Simulation summary

- clean monoclinic ZrO₂(1̄11) surface, top Zr atom (originally bonded to 6 O) carrying 2 Me2amd (the surface has 2 H on its O atoms; Me2amd = N,N'-dimethylacetamidinate), 1.33 nm² slab cell: r2SCAN+rVV10 (remark: a state may be metastable) Bader charge of the Zr atom 2.66 e, total Bader charge of the ligands -1.30 e, outward displacement of the Zr atom 0.05 Å, length of the Zr atom's shortest bond to the surface 2.09 Å, number of the Zr atom's remaining bonds to the surface 5
- BuSH adsorbed on Si(100)-(2×1), with one Cl on each dimer atom, coverage 0.85 per nm², intact: r2SCAN+rVV10 net Bader charge on the adsorbate 0.01 e, vacuum level shift on adsorption 0.01 eV
- monoanion [CrO₂(O₂)(OH)]⁻ in water solution, roughly trigonal bipyramidal, singlet, ligand bound by 2 O; ligand, in any protonation state: peroxide: B3LYP-D4/C-PCM with no outer waters highest harmonic wavenumber 3779 cm-1
- Ag in place of one Ru atom in the top plane of the stepped Ru(10-15) surface: BEEF-vdW on rescaled rev-vdW-DF2 geometries (remark: the same calculation in rev-vdW-DF2 missed its lab check on pure metals) substitution energy (Ag taken from solid Ag, Ru returned to solid Ru) -0.31 eV, segregation energy (from the like site 3.9 Å deep, negative if this site is favored) -2.08 eV